{"formula": "clean Rh(100) surface after uptake of 13.9 N atoms/nm²", "case": "1.15 nm² surface cell", "xc": "r2SCAN+rVV10", "remark": "a rebuilt layer, which a real surface needn't reach; from a provisional projection; its electronic state is in doubt; r2SCAN+rVV10's magnetism here may be an artefact", "mean N-Rh ICOHP (added N bonded to 5 Rh, with at least one of those over 0.6 Å above it) [eV]": -3.58, "mean N-Rh bond order ICOBI (added N bonded to 5 Rh, with at least one of those over 0.6 Å above it)": 0.48}